| Compound | Space group | Case | Theory | Seebeck coefficient at 600 K (doping 1e+18 per cm³) [μV/K] | Seebeck coefficient at 600 K (doping 1e+19 per cm³) [μV/K] | Seebeck coefficient at 600 K (doping 1e+20 per cm³) [μV/K] | Seebeck coefficient at 600 K (doping 1e+21 per cm³) [μV/K] |
|---|---|---|---|---|---|---|---|
| KHTeOF4 | P21 | electrons | r²SCAN + spin-orbit coupling | -658 | -460 | -267 | -103 |